First-principles data

Ac2ZnGe (space group Fm-3m) | GGA-PBEsol | heat of formation: -0.42 eV/atom
MgCdSSe (space group R3m) | PET-OMat-S (machine-learned potential) | heat of formation: -0.88 eV/atom
ordered In0.5Ga0.5AlSe3 (space group Cm) | MS2 (remark: doubtful: it includes the strain energy of another functional's geometry) | heat of formation: -0.69 eV/atom
Mn2Co6As2P (space group Pmmn) | GGA-PBE | heat of formation: -0.20 eV/atom
Mg4Hg3O7 (space group R-3m) | GGA-PBE | heat of formation: -1.51 eV/atom
In3GaN3As (space group P3m1) | PET-OMAD-S (machine-learned potential) | heat of formation: 0.06 eV/atom
Fe2NiPtB4 (space group Pm) | GGA-PBEsol | heat of formation: -0.28 eV/atom
ReB4 (rhenium tetraboride) (space group Immm) | optB88-vdW (remark: doubtful: it includes the strain energy of another functional's geometry) | heat of formation: -0.01 eV/atom